Calculated properties

Q: What does r²SCAN give for ordered CdS<sub>0.5</sub>Se<sub>0.5</sub> (space group Cm)?
A: The mean distance from the Cd site to its 4 nearest neighbours is 2.604 Å.

Q: What does r²SCAN give for CoFLi<sub>2</sub>O<sub>2</sub> (space group P-3m1)?
A: The magnetic moment is 0.00 μB/atom.

Q: What does revPBE give for InScN2 (space group C2/m)?
A: The volume is 12.5 Å³/atom.

Q: What does r²SCAN give for ordered MgS<sub>0.2</sub>Te<sub>0.8</sub> (space group R3m)?
A: The volume is 31.3 Å³/atom.

Q: What does PET-MAD-S 1.6+D3(BJ) (machine-learned potential) give for BiCl<sub>12</sub>Cs<sub>4</sub>Ta (space group P-3m1)?
A: The shear modulus (Hill average) is 7.52 GPa, the Young's modulus (Hill average) is 18.58 GPa, the elastic constant C11 is 23.83 GPa, the elastic constant C12 is 7.46 GPa, the elastic constant C13 is 5.83 GPa and the elastic constant C33 is 20.04 GPa.

Q: What does MACE-MPA-0+D3(BJ) (machine-learned potential) give for Se<sub>2</sub>Zr (space group P-3m1) (ε_[1-100] = -1%, uniaxial)?
A: The lowest optical phonon at the zone centre (negative if imaginary) is 133.3 cm⁻¹.

Task: estimate the PBE result for NbNiAl2 (space group I-4m2).
Answer: density of states within about 0.2 eV of the Fermi level 0.853 states/eV per atom and mean Fermi velocity 2.909 10⁵ m/s

Task: estimate the HSE06 result for a two-dimensional (2D) nanosheet of GaSbSe<sub>2</sub>Te.
Answer: computed band gap 0.00 eV

Task: estimate the vdW-DF-C09 result for ScBi<sub>2</sub>AlO<sub>6</sub> (space group R3, #146).
Answer: hole mass (harmonic mean over directions) 0.958 m_e, shear modulus (Hill average) 56.21 GPa, Young's modulus (Hill average) 150.0 GPa, elastic constant C11 265.7 GPa and elastic constant C12 145.5 GPa

Task: estimate the PBEsol+D3(BJ) result for Al<sub>5</sub>As<sub>3</sub>GaP<sub>3</sub> (space group P3m1) (-2% isotropic strain within the (0001) plane).
Answer: hole mass (harmonic mean over directions) 0.307 m_e, energy relative to the unstrained cell 9.809 meV/atom and mean in-plane stress, positive in tension -3.764 GPa

Task: estimate the PBE+D3(BJ) result for InGa3TeSe3 (space group P3m1).
Answer: volume 26.9 Å³/atom

Task: estimate the PBEsol result for ordered K<sub>0.5</sub>Rb<sub>0.5</sub>H (space group P4/mmm) (remark: doubtful).
Answer: electron effective mass 0.41 m_e

Q: What does r2SCAN+rVV10 give for Br<sub>2</sub>Pb (space group Pnma) (+2% [100] uniaxial strain, lateral dimensions fixed)?
A: The computed band gap is 2.85 eV.

Task: estimate the PET-OMat-S (machine-learned potential) result for ZrNiSi2 (space group Pmn21) (-3% uniaxial strain along [001]).
Answer: energy relative to the unstrained cell 5.620 meV/atom and uniaxial stress, positive in tension -4.490 GPa

Q: What does PET-OMat-S (machine-learned potential) give for MnPt3Ni2 (space group P2/m)?
A: The bulk modulus is 185 GPa.

Q: What does CHGNet 0.3.0 (machine-learned potential) give for Ba<sub>2</sub>O<sub>5</sub>Sb<sub>2</sub> (space group P2<sub>1</sub>/c) (-1% isotropic strain within the (001) plane)?
A: The volume is 19.0 Å³/atom.